At the DFT-r2SCAN level, an O atom (bonded to 3 In and 1 Ga; to 2 In and 1 Ga without the defect; 2.63 Å from the defect) at an O vacancy holding one H (charge +1; as H on metal; the missing O was bonded to 1 In, 2 Ga and 1 Zn; nearest metals Ga at 1.8 Å, Zn at 2.2 Å, In at 2.4 Å, Ga at 3.1 Å and Zn at 3.5 Å) in amorphous indium gallium zinc oxide with an atomic ratio of In:Ga:Zn = 2:3:1 (remark: not checked against measurements; a learned potential made the glass; includes a lasting rearrangement of the glass; without the cell's charged background, about 0.2 eV higher per unit of positive charge; with the core hole its sign may differ) shows an initial-state O 1s core-level binding energy shift relative to the O average in the defect-free film of 0.22 eV and an initial-state oxygen 1s core-electron binding energy minus that of the same atom without the defect of -0.14 eV.